[optB86b-vdW on r2SCAN geometries] Al3Sc (Pm-3m), Mg on Al's site, rich limits set by the pure elements or spontaneous vacancies, ignoring other compounds (remark: not checked against measurements): solution energy of Mg under Al-rich conditions, relative to bulk Mg = 0.46 eV, solution energy of Mg under Sc-rich conditions, relative to bulk Mg = -0.18 eV